Calculated properties

| Formula | Case | Method | Remark | Result |
|---|---|---|---|---|
| amorphous SiO2 with 4.1×10¹⁴ OH/cm² | reaction O-H* + Hf(MeCp)2Me(OMe) → O-Hf(MeCp)2Me* + MeOH (Hf(MeCp)2Me(OMe) = methoxo(methyl)bis(methylcyclopentadienyl)hafnium) at a full inhibitor layer of trimethoxy(propyl)silane (bound by Si(nPr)(OMe)3 + H* → SiC5H13O2* + CH4O; 2.8 per nm²), less one molecule per cell,, 1.45 nm² periodic slab, gas held at 10 Pa | transition-state theory on HSE06-D3(BJ)//r2SCAN+rVV10 | not checked against measurements; a spectator ligand has slipped on or left its metal; one patch of a glass that a learned potential made; the slab has a lower form; with estimated vibrations | log10(r_net / s⁻¹) per site at 150 °C, competing reactions neglected -6.0; log10(r_net / s⁻¹) per site at 250 °C, competing reactions neglected -5.8; log10(r_net / s⁻¹) per site at 350 °C, competing reactions neglected -5.6 |
| bare tungsten(110) | reaction Ru(acac)2(CO)2 → C12H13O6Ru* + H* (by C-H scission; Ru(acac)2(CO)2 = bis(acetylacetonato)dicarbonylruthenium), 1.48 nm² periodic slab, gas held at 10 Pa | transition-state theory on optB88-vdW//r2SCAN+rVV10 | r2SCAN+rVV10 missed its lab check on sticking probabilities; a lower path may exist; assumes that the H is carried off; crowded by its periodic images; the adsorbed molecule has a nearly broken bond | log10(r_net / s⁻¹) per site at 150 °C, competing reactions neglected -2.7; log10(r_net / s⁻¹) per site at 250 °C, competing reactions neglected 0.4; log10(r_net / s⁻¹) per site at 350 °C, competing reactions neglected 2.5; log10(r_net / s⁻¹) per site at 450 °C, competing reactions neglected 3.7 |
| amorphous Al2O3 with 7.2×10¹⁴ OH/cm² | reaction O-H* + Ru(tmm)(CO)3 → O-Ru(CO)3(tmm·H)* (Ru(tmm)(CO)3 = tricarbonyl(trimethylenemethane)ruthenium) at a full inhibitor layer of acetylacetone (enol) (bound by Hacac + OH* → C5H7O2* + H2O; 3.6 per nm²), 1.11 nm² periodic slab, gas held at 10 Pa | transition-state theory on ωB97M-V//r2SCAN+rVV10 | not checked against measurements; a higher saddle may lie on the way; a surface atom is drawn up, over an unknown barrier; an unconfirmed saddle; one patch of a glass that a learned potential made; the product can fall back, so it assumes a further step that takes 1 s; the slab has a lower form; with estimated vibrations | log10(r_net / s⁻¹) per site at 150 °C, competing reactions neglected -33.5; log10(r_net / s⁻¹) per site at 250 °C, competing reactions neglected -29.8; log10(r_net / s⁻¹) per site at 350 °C, competing reactions neglected -27.3 |
| bare molybdenum(110) | reaction MoCl5 → MoCl5* (between the inhibitors) at a full inhibitor layer of butanal (bound by butanal → C4H7O* + ½ H2; 5.9 per nm²), less one molecule per cell,, 1.54 nm² periodic slab, gas held at 10 Pa | transition-state theory on optB88-vdW//r2SCAN+rVV10 | not checked against measurements; each molecule is taken to wait as the bound ion; from a constrained structure, not a true saddle; other bonds change too; the adsorbed precursor is ionized, so this holds only at about one per cell; the inhibitors move aside, over an unknown barrier; the product can fall back, so it assumes a further step that takes 1 s; the top may be a constrained point on the way into the layer; with estimated vibrations | log10(r_net / s⁻¹) per site at 250 °C, competing reactions neglected -1.9; log10(r_net / s⁻¹) per site at 400 °C, competing reactions neglected -3.1; log10(r_net / s⁻¹) per site at 550 °C, competing reactions neglected -5.1 |
| amorphous HfO2 with 6.7 OH per nm² | reaction O-H* + HfCp2Me2 → O-Hf(C5H5)2Me* + CH4 (HfCp2Me2 = bis(cyclopentadienyl)dimethylhafnium) at a full inhibitor layer of acetic acid (bound by AcOH + OH* → C2H3O2* + H2O; 6.7 per nm²), less one molecule per cell,, 1.19 nm² cell, gas at 10 Pa | transition-state theory on r2SCAN+rVV10 | not checked against measurements; a surface atom is drawn up, over an unknown barrier; an unconfirmed saddle; one patch of a glass that a learned potential made; with estimated vibrations | log10(r_net / s⁻¹) per site at 150 °C, competing reactions neglected -10.0; log10(r_net / s⁻¹) per site at 250 °C, competing reactions neglected -8.5; log10(r_net / s⁻¹) per site at 350 °C, competing reactions neglected -7.5 |
| TiN(111) with a full monolayer of O at the next-layer N lattice sites and 1/3 ML H bonded to O | reaction O-H* + HfCp2Me2 → O-Hf(C5H5)2Me* + CH4 (HfCp2Me2 = bis(cyclopentadienyl)dimethylhafnium), 0.93 nm² periodic slab, gas held at 10 Pa | transition-state theory on rev-vdW-DF2//r2SCAN+rVV10 | this method missed its lab check on sticking probabilities; a higher saddle may lie on the way | log10(r_net / s⁻¹) per site at 150 °C, competing reactions neglected 0.3; log10(r_net / s⁻¹) per site at 250 °C, competing reactions neglected -0.1; log10(r_net / s⁻¹) per site at 350 °C, competing reactions neglected -0.2; log10(r_net / s⁻¹) per site at 450 °C, competing reactions neglected -0.4 |
| a-Si3N4 surface bearing 4.3 NH2 groups and 4.3 NH groups per nm² | reaction N-[C4H8O]* + Mo(NtBu)2(NMe2)2 → N-Mo(NtBu)2(NMe2)* + [C4H8O]NMe2* (Mo(NtBu)2(NMe2)2 = bis(tert-butylimido)bis(dimethylamido)molybdenum) at a full inhibitor layer of butanal (bound by butanal → C4H8O*; 0.9 per nm²), 1.16 nm² periodic slab, gas held at 10 Pa | transition-state theory on HSE06-D3(BJ)//r2SCAN+rVV10 | not checked against measurements; crowded by its periodic images; from a constrained structure, not a true saddle; its edge-sharing tetrahedra may be unusually reactive; one patch of a glass that a learned potential made; the final products' energy is unknown; the slab has a lower form; with estimated vibrations | log10(r_net / s⁻¹) per site at 150 °C, competing reactions neglected -55.7; log10(r_net / s⁻¹) per site at 250 °C, competing reactions neglected -45.9; log10(r_net / s⁻¹) per site at 350 °C, competing reactions neglected -39.2 |
| Cu(100), with half a layer of Cl in fourfold hollows (c(2×2)) | reaction SiMe3(NMe2) → C5H14NSi* + H* (by C-H scission, on the surface's metal atoms; SiMe3(NMe2) = (dimethylamino)trimethylsilane), 1.01 nm² cell, gas at 10 Pa | transition-state theory on r2SCAN+rVV10 | this method missed its lab check on sticking probabilities; assumes that the H is carried off | log10(r_net / s⁻¹) per site at 150 °C, competing reactions neglected -12.7; log10(r_net / s⁻¹) per site at 250 °C, competing reactions neglected -10.6; log10(r_net / s⁻¹) per site at 350 °C, competing reactions neglected -9.1; log10(r_net / s⁻¹) per site at 450 °C, competing reactions neglected -8.0 |
| amorphous Ta2O5 with 4.7×10¹⁴ OH/cm² | reaction O-H* + Hf(MeCp)2Me(OMe) → O-Hf(MeCp)2(OMe)* + CH4 (Hf(MeCp)2Me(OMe) = methoxo(methyl)bis(methylcyclopentadienyl)hafnium), 1.27 nm² periodic slab, gas held at 10 Pa | transition-state theory on rev-vdW-DF2//r2SCAN+rVV10 | this method missed its lab check on sticking probabilities; one patch of a glass that a learned potential made; the adsorbed molecule has a nearly broken bond; the slab has a lower form | log10(r_net / s⁻¹) per site at 150 °C, competing reactions neglected 4.1; log10(r_net / s⁻¹) per site at 250 °C, competing reactions neglected 4.0; log10(r_net / s⁻¹) per site at 350 °C, competing reactions neglected 3.3; log10(r_net / s⁻¹) per site at 450 °C, competing reactions neglected 2.2 |
| amorphous TiO2 with 4.1 OH per nm² | reaction O-H* + Hf(NMe2)4 → O-Hf(NMe2)3* + HNMe2 (Hf(NMe2)4 = tetrakis(dimethylamido)hafnium) at a full inhibitor layer of butylphosphonic acid (bound by BuPO3H2 + OH* → PC4H10O3* + H2O; 3.4 per nm²), less one molecule per cell,, 1.46 nm² cell, gas at 10 Pa | transition-state theory on optB88-vdW//r2SCAN+rVV10 | not checked against measurements; an unconfirmed saddle; one patch of a glass that a learned potential made; the reference layer relaxed to a lower form; the separated products may be too high; with estimated vibrations | log10(r_net / s⁻¹) per site at 150 °C, competing reactions neglected -11.7; log10(r_net / s⁻¹) per site at 250 °C, competing reactions neglected -9.7; log10(r_net / s⁻¹) per site at 350 °C, competing reactions neglected -8.4 |
| bare ruthenium(0001) | reaction [CO2]H* + RuO4 → [CO2]ORuO2(OH)* at a full inhibitor layer of HCOOH (bound by HCOOH → CHO2* + ½ H2; 7.6 per nm²), 1.57 nm² periodic slab, gas held at 10 Pa | transition-state theory on r2SCAN+rVV10 | not checked against measurements; with estimated vibrations | log10(r_net / s⁻¹) per site at 150 °C, competing reactions neglected 0.6; log10(r_net / s⁻¹) per site at 250 °C, competing reactions neglected 3.0; log10(r_net / s⁻¹) per site at 350 °C, competing reactions neglected 3.7 |
| hydroxylated monoclinic ZrO2 (-111) surface with a bridging OH density of 4.5 nm⁻² | reaction C3H9Si* + H2 → C3H10Si + H* at a full inhibitor layer of (dimethylamino)trimethylsilane (bound by SiMe3(NMe2) + H* → SiC3H9* + C2H7N; 3.0 per nm²), 1.33 nm² periodic slab, gas held at 10 Pa | transition-state theory on rev-vdW-DF2//r2SCAN+rVV10 | r2SCAN+rVV10 missed its lab check on layers' densities and losses; with estimated vibrations | log10(r_net / s⁻¹) per site at 150 °C, competing reactions neglected -22.1; log10(r_net / s⁻¹) per site at 250 °C, competing reactions neglected -17.4; log10(r_net / s⁻¹) per site at 350 °C, competing reactions neglected -14.1; log10(r_net / s⁻¹) per site at 450 °C, competing reactions neglected -11.8 |